First-principles data

MACE-MPA-0 (machine-learned potential) gives a neutral Ru-on-Al antisite defect (Ru_{Al}) (8-fold site) in Ru₃CoNi₂Al₆ (space group I4/mmm) (24-atom cell, chemical potentials of the pure elements) a formation energy of 2.77 eV. LDA gives a substitutional Lu impurity at the Pb site (Lu_{Pb}) in beta-PbO₂ (space group P4₂/mnm) (x_Lu = 12.5%) (remark: doubtful) a net spin magnetization integrated over the cell of 0.287 Bohr magnetons and a maximum site-projected spin moment of 0.064 Bohr magnetons. rVV10 predicts that a substitutional I impurity at the Te site (I_{Te}) (site 2 of 3) in HfPd₂Te₆ (space group P3̄m1) (site fraction 1/24) has a density of states within about 0.4 eV of the Fermi energy of 0.523 states/eV per atom. PBEsol predicts that Ag4Cl2IBr (space group I-4) has an average electron effective mass of 0.20 m_0. HISS gives a (110)-oriented slab of HfZr₂Ag (thickness ~9 Å, Ti replacing the outermost Zr atoms) a magnetic moment of 0.37 Bohr magnetons per atom. MACE-MPA-0 (machine-learned potential) predicts that a substitutional Co impurity at the Ni site (Co_{Ni}) (next to 3 B and 10 Ni) in Ni₃B (space group P1) (site fraction 1/24) has a ΔE_sub of 0.20 eV. MACE-MPA-0 (machine-learned potential) gives RbMnSe₂ (space group I4̄m2) a cell volume per atom of 29.1 Å³ per atom. HSE06 predicts that Y₁₈Sn₆PTe₁₁ (space group C2) has a density of states within about 0.4 eV of the Fermi energy of 0.253 states/eV per atom.